Calculated properties

When the reaction [C5H7O2]* + HfCl4 → Cl* + [C5H7O2]HfCl3* at a full inhibitor layer of acetylacetone (enol) (bound by Hacac + OH* → C5H7O2* + H2O; 3.3 per nm²) on amorphous HfO2 with 6.7 OH per nm² (1.19 nm² cell, gas at 10 Pa) is calculated with transition-state theory on rev-vdW-DF2//r2SCAN+rVV10 (remark: not checked against measurements; from a constrained structure, not a true saddle; in the adsorbed product the ligand only bridges to the surface; one patch of a glass that a learned potential made; the top may be a constrained point on the way into the layer; with estimated vibrations), the log kb (base 10, backward reaction, s⁻¹) at 250 °C is 0.6.
We ran ωB97X-D3(BJ) on gaseous Ga(vinyl)2⁺ (singlet, cation of: divinylgallium) and found that its ZPVE is 2.312 eV.